First-principles data

Compound  Symmetry  Functional  Volume [Å³ per atom]
ordered CdS0.5Te0.5  P3m1, no. 156  rSCAN  30.1